First-principles data

hexagonal AlBNP in P-6m2 by PBE0@PBE -> theoretical direct band gap 1.324 eV
trigonal O<sub>9</sub>Ta<sub>2</sub>Zn<sub>4</sub> in P-3c1 by DFT (LDA) -> theoretical direct band gap 3.003 eV